Computed values

formula & case & theory & remark & G(top) − G(bottom) at 25 °C for the two points that set the ωB97M-V barrier [kJ/mol] \\
\hline
NH3-mediated Si–O bond scission in the SiO2 model cluster Si(OSiH3)2F-OSiH3 in water & plus 3 explicit H2O, etchant conc. 1 M, proceeding associatively & B3LYP-D4/C-PCM & this method missed its lab check & 91.4 \\